Simulation summary

Q: What does r2SCAN+rVV10 give for Br9C2Tb5 [P21/c]?
A: The nearest neighbours (C–C) is 1.43 Å, the nearest neighbours (Tb–C) is 2.21 Å and the nearest neighbours (Tb–Br) is 2.73 Å.